## lithium pertechnetate (space group P-1)
r²SCAN results
distance to the convex hull: 0.0 meV atom⁻¹
cohesive energy: 4.99 eV atom⁻¹
volumetric mass density: 3.30 g/cc